We ran r2SCAN on a neutral vacancy on the sodium sublattice in Na3Ba3Au2 [P-62m, hexagonal] (under sodium-rich conditions) and found that its formation energy is 0.16 eV.
When Er2Hf2O7 pyrochlore is calculated with HSE06, the density is 9.50 g/cm³ and the energy above competing phases is 62 meV/atom.
We ran r2SCAN on FePd2 [I4/mmm] and found that its formation energy is -0.16 eV/atom.
We ran r2SCAN on CoRu6Al [P4/mmm, tetragonal] and found that its largest atomic moment is 1.80 μB, its magnetisation is 0.00 T, its size of the spin polarisation at Fermi level is 0.00 % and its lead of parallel spins over the best other order is -14 meV per magnetic atom.
When Cr2SiO4 [Fddd, orthorhombic] is calculated with the spin-polarised Bethe-Salpeter equation (on G0W0's levels from HSE06), the energy of the lowest d-d exciton by the Bethe-Salpeter equation is 1.49 eV.
We ran a hydrogen-like model (on r2SCAN's band mass) on the magnesium interstitial in ordered Cd0.25Zn0.75Se [P-43m, cubic] (remark: a hydrogen-like estimate) and found that its defect's donor level, below the conduction-band bottom is 0.02 eV and its defect's deepest level, from the nearer band edge is 0.07 eV.
We ran a calculation of Ce³⁺'s light (r2SCAN+U ΔSCF and a learned potential's force constants) on NaSr3TaO6 [R-3c, rhombohedral] and found that its width of each of Ce³⁺'s two emission bands at 300 K is 247 meV.
When double perovskite Sr2NiMoO6 [I4/m, tetragonal] is calculated with r2SCAN, the bulk modulus is 154 GPa.
We ran r2SCAN on a CaAcZn2(321) slab [Fm-3m, cubic] (remark: perhaps lowered by a distortion) and found that its surface energy is 0.84 J/m2.
When the (010) surface of RbBiO2 [C2/c] is calculated with r2SCAN+rVV10, the semilocal electron affinity is 1.46 eV and the semilocal ionisation energy is 3.78 eV.
When Ti4MoC4 [I4/m, tetragonal] is calculated with PBEsol, the shear modulus is 154 GPa and the Young's modulus is 380 GPa.
When Cu2SiTe3 [Cc] is calculated with the study of doping limits (r2SCAN+rVV10, against HSE06's band edges), the n-type doping limit below the conduction-band bottom is 0.63 eV and the p-type doping limit above the valence-band top is -0.72 eV.